Pd₄SrB (space group Pnma, no. 62), at the r2SCAN equilibrium geometry, lattice constants ordered b < a < c by LAK + Boltzmann transport with a constant mean free path (remark: not checked against measurements) => transverse orbital magnetoresistance Δρ/ρ (averaged over three axes, with field times mean free path at 100 T nm) 3.4 %, transverse orbital magnetoresistance Δρ/ρ (averaged over three axes, with field times mean free path at 1000 T nm) 97 %, longitudinal orbital magnetoresistance Δρ/ρ (averaged over three axes, with field times mean free path at 100 T nm) 1.9 %, longitudinal orbital magnetoresistance Δρ/ρ (averaged over three axes, with field times mean free path at 1000 T nm) 40 %
Cu₂La (space group P6/mmm, no. 191), r2SCAN-optimized geometry by PBEsol + Boltzmann transport with a constant mean free path (remark: not checked against measurements) => transverse orbital magnetoresistance Δρ/ρ (averaged over three axes, with field times mean free path at 100 T nm) 0.94 %, transverse orbital magnetoresistance Δρ/ρ (averaged over three axes, with field times mean free path at 1000 T nm) 34 %, longitudinal orbital magnetoresistance Δρ/ρ (averaged over three axes, with field times mean free path at 100 T nm) 0.43 %, longitudinal orbital magnetoresistance Δρ/ρ (averaged over three axes, with field times mean free path at 1000 T nm) 11 %